DFT results

Compound  System  Theory  Remark  Result
OH-terminated wz-CoO(0001), 5.7 bridge-bonded OH per nm², a model for cobalt's native oxide  reaction [C2H5O]* + Ru(tmm)(CO)3 → [C2H5O]Ru(tmm)(CO)2* + CO (Ru(tmm)(CO)3 = tricarbonyl(trimethylenemethane)ruthenium) at a full inhibitor layer of ethanol (bound by EtOH + OH* → C2H5O* + H2O; 5.7 per nm²), 1.40 nm² supercell, gas pressure 10 Pa  transition-state theory on r2SCAN+rVV10  not checked against measurements; from a constrained structure, not a true saddle; with estimated vibrations  Arrhenius activation energy referenced to the adsorbed state at 250 °C 4.34 eV; log₁₀ of the Arrhenius prefactor for the surface reaction starting from the adsorbed state, in s⁻¹, at 250 °C 13.0; log10(k/s⁻¹) from the adsorbed state at 250 °C -28.8; log10 γ (γ = reaction probability per collision) at 250 °C -43.7
amorphous HfO2 surface with an OH density of 6.7 nm⁻²  reaction O-H* + HfCp(NMe2)3 → O-Hf(C5H5)(NMe2)2* + HNMe2 (HfCp(NMe2)3 = (cyclopentadienyl)tris(dimethylamido)hafnium) at a full inhibitor layer of 1-hexyne (bound by BuCCH + OH* → C6H9* + H2O; 5.0 per nm²), less one molecule per cell,, 1.19 nm² supercell, gas pressure 10 Pa  transition-state theory on HSE06-D3(BJ)//r2SCAN+rVV10  not checked against measurements; from a constrained structure, not a true saddle; one patch of a glass that a learned potential made; the final products' energy is unknown; with estimated vibrations  log10 of the site-normalized net reaction rate in s⁻¹ at 150 °C, with competing channels neglected -41.5; log10 of the site-normalized net reaction rate in s⁻¹ at 250 °C, with competing channels neglected -35.0; log10 of the site-normalized net reaction rate in s⁻¹ at 350 °C, with competing channels neglected -30.5
pristine (100) surface of TiN  reaction Ru(cymene)(chd) → Ru(chd)* + cymene* (Ru(cymene)(chd) = (1,3-cyclohexadiene)(p-cymene)ruthenium) at a full inhibitor layer of aniline (bound by aniline → C6H6N* + ½ H2; 4.5 per nm²), less one molecule per cell,, A = 1.78 nm² per cell  optB88-vdW//r2SCAN+rVV10  not checked against measurements; from a constrained structure, not a true saddle; its electronic state is in doubt; the inhibitors move aside, over an unknown barrier  activation barrier from the adsorbed state 5.46 eV
a-Al2O3 surface covered with fluorine at 7.2 atoms/nm²  methoxo(methyl)bis(methylcyclopentadienyl)hafnium adsorbed, A = 2.22 nm² per cell  ωB97M-V//r2SCAN+rVV10  not checked against measurements; one patch of a glass that a learned potential made; the slab has a lower form  molecular E_ads, negative for exothermic adsorption -2.38 eV
bare Mo(110)  reaction C3H8N* + H2 → NMe3 + H* at a full inhibitor layer of trimethylamine (bound by NMe3 → C3H8N* + ½ H2; 3.3 per nm²), 1.54 nm² cell  rev-vdW-DF2//r2SCAN+rVV10  r2SCAN+rVV10 missed its lab check on layers' densities and losses  ΔE_rxn (separated reactants → adsorbed products) -0.64 eV; reaction energy from the separated reactants to the separated products 0.05 eV; energy of desorption of the volatile product 0.69 eV
α-cristobalite SiO2(101) with 4.9 Si-H per nm²  reaction Si-H* + RuO4 → Si-(RuO4·H)*, 1.63 nm² cell, gas at 10 Pa  transition-state theory on ωB97M-V//r2SCAN+rVV10  r2SCAN+rVV10 missed its lab check on sticking probabilities; a lower, reacted state exists  log10 of the site-normalized net reaction rate in s⁻¹ at 150 °C, with competing channels neglected -2.3; log10 of the site-normalized net reaction rate in s⁻¹ at 250 °C, with competing channels neglected -1.7; log10 of the site-normalized net reaction rate in s⁻¹ at 350 °C, with competing channels neglected -1.2; log10 of the site-normalized net reaction rate in s⁻¹ at 450 °C, with competing channels neglected -0.9
wurtzite-phase ZnO(0001) hydroxylated to a coverage of 5.6 bridge-bonded OH per nm²  reaction Hf(NMe2)4 → Hf(NMe2)3* + NMe2* (Hf(NMe2)4 = tetrakis(dimethylamido)hafnium) at a full inhibitor layer of (dimethylamino)trimethylsilane (bound by SiMe3(NMe2) + H* → SiC3H9* + C2H7N; 2.8 per nm²), less one molecule per cell,, A = 1.44 nm² per cell  HSE06-D3(BJ)//r2SCAN+rVV10  not checked against measurements; a lower path may exist; a surface atom is drawn up, over an unknown barrier; from a constrained structure, not a true saddle; the polar slab has an unscreened field; the top may be a constrained point on the way into the layer  ETS − E(separated reactants) -0.24 eV; inhibitor-induced shift in transition-state energy (inhibited minus uninhibited surface, each at its best site) 2.83 eV
bare copper(111)  bis(N,N'-diisopropylacetamidinato)cobalt adsorbed, 1.48 nm² supercell, gas pressure 10 Pa  transition-state theory on optB88-vdW//r2SCAN+rVV10  not checked against measurements; a lower, reacted state exists; the adsorbed molecule has a nearly broken bond  log10 θ_mol,eq (fractional, non-reactive) at 250 °C -1.0